First-principles data

* Ca2Cu2Cr2TeS5 [Pm, No. 6]: LDA largest spin moment on one atom 2.752 μB
* TiPt5P [P4/mmm, No. 123], +2% biaxial strain in the (001) plane: r²SCAN lattice constant a 4.015 Å, lattice constant c 6.731 Å, density 16.13 g/cm³, mean distance to the nearest neighbour 2.559 Å, shortest distance from Ti to its first shell of neighbours 2.782 Å, longest distance from Ti to its first shell of neighbours 2.839 Å